Calculated properties

Al3BC3(10-10) surface [#194]
functional: band alignment in G0W0 (on r²SCAN's bands)
remark: the crystal distorts in a learned potential
G0W0 ionization potential of the most stable surface: 5.73 eV
EA (G0W0): 2.65 eV